Simulation summary

formula, symmetry, case, theory, result
Nb3VAs4Te4, C2, -, DFT-PBEsol, density of states within about 0.4 eV of the Fermi energy 0.729 states/eV per atom; spin polarisation near the Fermi level 14.44 %; highest spin moment of any atom 0.826 Bohr magnetons; mixing energy relative to NbAsTe and VAsTe in the Immm structure 9.762 meV/atom
SrAu2Al2, P4/nmm, "neutral Al-on-Au antisite (5-fold site), 40-atom cell", DFT-PBEsol, density of states within about 0.4 eV of the Fermi energy 0.448 states/eV per atom